First-principles data

compound  symmetry  case  method  remark  result
gas-phase dissociation SiH3(CH2SiMe3) → SiH2(CH2SiMe3) + H  -  -  ωB97M-V//ωB97X-D3(BJ)  not checked against measurements  dissociation energy at 0 K 3.92 eV
Li$_2$PdAl  F$\bar{4}$3m, no. 216  averaged over orientations, single crystal with fully diffuse surfaces  RPBE + a Boltzmann size-effect model  not checked against measurements; its bulk resistivity comes from a calculation that missed its lab check  ρ(295 K) of a square wire, w = h = 5 nm 24.4 μΩ·cm; ρ(295 K) of a square wire, w = h = 10 nm 16.1 μΩ·cm; ρ(295 K) of a square wire, w = h = 20 nm 11.9 μΩ·cm; ρ(295 K) of a square wire, w = h = 50 nm 9.42 μΩ·cm
oxygen vacancy near the a-HfO$_2$/a-InGaZn$_4$O$_7$ interface  -  5.4 Å into the amorphous HfO2 from interface 1, total charge +2, reaction: H in the O vacancy + H on a nearby anion → the vacancy + H2  r2SCAN + transition-state theory with a kT/h prefactor  one path at one site in one model; not checked against measurements  order of magnitude, log10(k/s⁻¹), of the forward rate with zero-point vibrational energy correction at 125 °C -0.1; order of magnitude, log10(k/s⁻¹), of the forward rate with zero-point vibrational energy correction at 400 °C 5.4; decadic logarithm of the ZPVE-corrected rate constant of the reverse reaction in s⁻¹ at 125 °C 9.7; decadic logarithm of the ZPVE-corrected rate constant of the reverse reaction in s⁻¹ at 400 °C 11.3
a free-standing (001) film of 6 cation layers cut from monoclinic (P21/c) HfO2  -  2×1 cell, bare, doped with 1 La for Hf and 1 interstitial H per 53 Å² cell, dopants in the second cation layer  r2SCAN on r2SCAN+rVV10 geometries  not checked against measurements; includes a lasting rearrangement of the host; includes a move of the H to the surface  energy to dissolve hexagonal La$_2$O$_3$ along with H$_2$O in the host and precipitate monoclinic HfO$_2$ 0.284 eV per La; dopant-induced shift in the vacuum-level step ΔE$_{vac}$ (dopant side minus far side) -0.22 eV
zinc-blende SiGe  F-43m  B on Si's site next to a vacancy of Ge, an ordered alloy, net spin 0 μB at charge -1 and 1 μB at charge -2  HSE06  the same atoms are lower as another defect; the spin is unsure; the pair isn't bound at some charges; such values missed their lab check  lattice relaxation energy in charge state -1, starting from the relaxed structure of charge state -2 0.22 eV; HR factor, q = -1, starting at the q = -2 geometry 17; effective vibrational quantum ħΩ at charge -1 along the generalized coordinate Q between charge states -1 and -2 13 meV; lattice relaxation energy in charge state -2, starting from the relaxed structure of charge state -1 0.15 eV; HR factor, q = -2, starting at the q = -1 geometry 17; effective vibrational quantum ħΩ at charge -2 along the generalized coordinate Q between charge states -1 and -2 9 meV
wurtzite AlN with Zn on 16.7% of the cation sites and Si on 16.7% of the cation sites  -  (0001) film at -1% biaxial strain, one quasi-random Al32Zn8Si8N48 cell  LDA  not checked against measurements  static relative permittivity ε$_r$ normal to c at constant strain 8.65; static dielectric constant along c at fixed strain 9.88
HfO2  Pca21  Ti on Hf's site next to a vacancy of O, in its lowest form at each charge  r2SCAN  the supercell may bias an open shell's anisotropy; not checked against measurements  P$_{min}$ (q = +1, E$_F$ at VBM), lowest principal value of the elastic dipole tensor P$_{ij}$ (P > 0 for expansion) -10.7 eV; elastic dipole tensor, middle principal component, q = +1, E$_F$ at VBM, positive if the defect expands the lattice -5.1 eV; maximum eigenvalue of the elastic dipole tensor P$_{ij}$ for q = +1 and E$_F$ = E$_{VBM}$ (positive = expansive) 1.3 eV
reaction GaCl$_2$(OH$_2$)(g) + e⁻ → GaCl(OH$_2$)⁺(g) + Cl(g) + 2e⁻  -  -  ωB97M-V//ωB97X-D3(BJ)  not checked against measurements  E$_{th}$ (thermochemical, 0 K) 10.94 eV
Al$_2$O$_3$(0001) (α phase, clean surface)  -  intact adsorbed CoCp(CO)2, coverage 0.73 per nm²  r2SCAN on r2SCAN+rVV10 geometries  -  adsorbate-induced vacuum level shift relative to the adsorbate-free surface -0.90 eV
amorphous indium gallium zinc oxide with an atomic ratio of In:Ga:Zn = 2:1:1  -  In atom (bonded to 6 O; 3.12 Å from the defect) at interstitial H (charge +1; as a hydroxyl; nearest metals Ga at 2.3 Å, Zn at 2.5 Å, In at 2.7 Å, Ga at 2.7 Å and Zn at 2.8 Å)  HSE06 on r2SCAN geometries  such values missed their lab check, which had only other elements; a learned potential made the glass  ¹¹⁵In C_Q -189 MHz
single Mg atom on freestanding pristine monolayer 1H-NbS$_2$  -  -  RPBE on rev-vdW-DF2 geometries  not checked against measurements  permeation barrier across the sheet, referenced to the landing site 3.81 eV
the gas-phase reaction Li(NEt2) → Li + NEt2  -  -  PBE0-D3(BJ)  -  Li-N bond length to the leaving ligand in the reactant 1.752 angstrom; total bond order to the leaving ligand (Wiberg-Mayer analysis) 0.30; inverse compliance constant of the breaking bond 179 N/m; net Bader charge on the leaving group in the reactant -0.90 e; unrelaxed electronic dissociation energy 234 kJ/mol